Simulation summary

Pnma TiSi(001) on C2/m In2Si2O7(110) by r²SCAN+rVV10 (remark: this method failed a lab check: work of separation) → work of separation 1.80 J/m²
tungsten carbide (10-10) on tantalum(100) by r²SCAN+rVV10 → work of separation 5.21 J/m², shortest distance across 2.07 Å, contact potential 1.41 eV
Zr9S2(110) on tungsten diselenide (0001) by r²SCAN+rVV10 (remark: this method failed a lab check: work of separation) → work of separation 1.16 J/m²
indium tantalate (110) on LuNiSb(110) by r²SCAN+rVV10 → work of separation 2.03 J/m², shortest distance across 2.07 Å, interface dipole -0.02 eV
tetragonal barium titanate (100) on lead sulfide (110) by r²SCAN+rVV10 → work of separation 0.89 J/m², shortest distance across 2.49 Å, interface dipole 0.30 eV
zinc phosphide (001) on InGaP2(001) [zincblende (100)] by r²SCAN+rVV10 → work of separation 0.80 J/m², shortest distance across 2.40 Å, interface dipole -0.04 eV
lead selenide (110) on calcium cyanamide (01-12) by r²SCAN+rVV10 → work of separation 0.43 J/m², shortest distance across 2.64 Å, interface dipole 0.51 eV
Pmmn RuB2(110) on I-43d Cu15Si4(110) by r²SCAN+rVV10 → work of separation 3.23 J/m², shortest distance across 2.05 Å, contact potential 0.99 eV
I4/mmm Ca4As2O(001) on Fm-3m CaF2(111) by r²SCAN+rVV10 → work of separation 0.58 J/m², shortest distance across 2.26 Å, interface dipole 0.52 eV
Zr3Al3C5(0001) on yttrium orthosilicate (20-1) by r²SCAN+rVV10 (remark: this method failed a lab check: work of separation) → work of separation 1.51 J/m²
SrTiN2(001) on calcium selenide (100) by r²SCAN+rVV10 → work of separation 0.43 J/m², shortest distance across 2.71 Å, interface dipole -0.83 eV
bismuth oxyfluoride (001) on dicalcium silicide (001) by r²SCAN+rVV10 → work of separation 1.35 J/m², shortest distance across 2.16 Å, interface dipole 0.80 eV
palladium(110) on silver indium telluride (110) by r²SCAN+rVV10 (remark: this method failed a lab check: work of separation) → work of separation 2.46 J/m²
AlGaAs2(100) [zincblende (110)] on magnesium antimonide (0001) by r²SCAN+rVV10 → work of separation 0.93 J/m², shortest distance across 2.54 Å, interface dipole 1.52 eV
PaAs(100) on lanthanum phosphide (100) by r²SCAN+rVV10 (remark: this method failed a lab check: work of separation) → work of separation 2.26 J/m²
boron arsenide (110) on IGZO(11-20) by r²SCAN+rVV10 → work of separation 1.54 J/m², shortest distance across 1.37 Å, interface dipole 0.79 eV
P-4m2 InGaSb2(001) [zincblende (100)] on I4/mmm K2HgO2(001) by r²SCAN+rVV10 → work of separation 0.51 J/m², shortest distance across 2.19 Å, interface dipole 3.04 eV
Zr5Si3(10-10) on cubic zinc sulfide (110) by r²SCAN+rVV10 (remark: this method failed a lab check: work of separation) → work of separation 2.34 J/m²
Fm-3m KI(100) on P-3m1 HfSe2(0001) by r²SCAN+rVV10 → work of separation 0.20 J/m², shortest distance across 3.58 Å, interface dipole -0.08 eV
niobium digermanide (10-10) on indium phosphide (110) by r²SCAN+rVV10 (remark: this method failed a lab check: work of separation) → work of separation 1.55 J/m²
titanium carbide (100) on scandium oxysulfide (0001) by r²SCAN+rVV10 (remark: this method failed a lab check: work of separation) → work of separation 1.33 J/m²
Ta2Se(001) on strontium bismuth tantalate (100) by r²SCAN+rVV10 (remark: this method failed a lab check: work of separation) → work of separation 0.35 J/m²
rock-salt niobium nitride (100) on sodium sulfide (110) by r²SCAN+rVV10 (remark: this method failed a lab check: work of separation) → work of separation 0.90 J/m²
molybdenum phosphide (0001) on cobalt disilicide (111) by r²SCAN+rVV10 → work of separation 4.61 J/m², shortest distance across 2.37 Å, contact potential -1.01 eV
A15 tungsten(100) on scandium arsenide (100) by r²SCAN+rVV10 → work of separation 2.74 J/m², shortest distance across 2.47 Å, contact potential 0.94 eV
osmium(0001) on silver cobalt oxide (0001) by r²SCAN+rVV10 (remark: this method failed a lab check: work of separation) → work of separation 2.85 J/m²
dicobalt boride (101) on Pd3Te2(010) by r²SCAN+rVV10 → work of separation 2.83 J/m², shortest distance across 2.13 Å, contact potential -0.23 eV
I4/mcm Ir3Si(001) on P63/mmc C(0001) by r²SCAN+rVV10 → work of separation 0.58 J/m², shortest distance across 3.32 Å, contact potential 1.12 eV
diiridium phosphide (110) on cubic zinc sulfide (110) by r²SCAN+rVV10 (remark: this method failed a lab check: work of separation) → work of separation 1.63 J/m²
Cmcm InPO4(010) on Pmn21 Ag3PS4(110) by r²SCAN+rVV10 → work of separation 0.32 J/m², shortest distance across 2.46 Å, interface dipole 0.18 eV
Ru(0001) on SnO2(110) (rutile structure) by r²SCAN+rVV10 (remark: this method failed a lab check: a work of adhesion's change between two substrates) → work of separation 2.15 J/m², work of adhesion (at most twice the metal's surface energy) 2.15 J/m², contact angle 110 degrees
Ba2ZnO3(010) on rhombohedral germanium telluride (11-20) by r²SCAN+rVV10 → work of separation 0.36 J/m², shortest distance across 3.59 Å, interface dipole -1.40 eV